1. intermetallic MoCo<sub>5</sub> (P-62m, hexagonal), (10-10) surface, 7.5 Å slab: GGA-PBEsol net magnetic moment 0.8 μB per atom
2. titanium tantalum oxide TiTaO<sub>4</sub> (P2/c, monoclinic), (010) surface, 11.3 Å slab: HSE net magnetic moment 0.2 μB per atom